Simulation summary

Q: What does MACE-MPA-0 (machine-learned potential) give for ScFeCo2Sb2 in Pmn2_1 (remark: without LO-TO splitting)?
A: The maximum zone-center phonon frequency (no LO-TO splitting) is 233 cm-1.

Task: estimate the HSE06+D3(BJ) result for a Mn atom occupying an In lattice site (Mn_In) (site 1 of 2) in ε-indium(II) selenide in P-6m2 (1 of 16 replaced) (remark: doubtful: it includes the strain energy of another functional's geometry).
Answer: ΔE_sub 0.3 eV

Q: What does PBEsol+U give for a neutral vacancy on the Cs sublattice (V_Cs) in dicesium uranium hexabromide (Cs2UBr6) in Fm-3m (36 atoms/cell) (remark: doubtful: the cells may be in different spin or electronic states, so their differences needn't come from the stated change)?
A: The highest spin moment of any atom is 1.880 μ_B.

Q: What does r²SCAN+SOC give for the (101) Zr4NbGa3 surface in I4/mcm (d_slab = 11.7 Å) (remark: doubtful: it includes the strain energy of another functional's geometry)?
A: The surface energy γ is 1.9 J/m^2.